[RPBE + defect scattering theory] hafnium disilicide (HfSi2) [Cmcm], silicon self-interstitial (remark: not checked against measurements; another form has nearly the same energy): residual resistivity in the dilute limit (averaged over directions) = 52.8 μΩ cm per at.%
[r2SCAN + defect scattering theory] Mo3Al [Pm-3n], interstitial F (remark: not checked against measurements): residual resistivity in the dilute limit = 24.4 μΩ cm per at.%